- chlorine-passivated Si(111) surface with one Cl per outermost Si atom, surface Si atom (bonded to 2 Cl, and to 2 F of the adsorbate; 2.4 Å above the adsorbate-free surface's top heavy atom) beside reacted ClF3 (split into Cl (on Si), 2 × F (on Si) and Cl2FSi (with Cl2Si from the slab, with no bond to the surface)), areal coverage of 0.87 per square nanometer: PBEsol ΔSCF on r2SCAN+rVV10 geometries (remark: other products may be lower) EB(Si 2p3/2) (adsorbate-free surface E_vac = 0, calibrated to one experimental line) 109.52 eV, XPS chemical shift of Si 2p3/2 from the substrate component 4.38 eV
- α-quartz SiO2(0001) with 9.7 geminal silanols per nm², Si atom (bonded to 2 F, and to O of the surface) of intact adsorbed SiF2, coverage 0.70 per nm²: r2SCAN ΔSCF on r2SCAN+rVV10 geometries (remark: its lab check passed, but had no case like this) EB(Si 2p3/2) (adsorbate-free surface E_vac = 0, calibrated to one experimental line) 108.02 eV, XPS chemical shift of Si 2p3/2 from the substrate component -0.67 eV, initial-state contribution to the Si 2p3/2 core-level shift relative to the substrate peak -1.19 eV, ΔBE_final(Si 2p3/2) vs. substrate peak 0.52 eV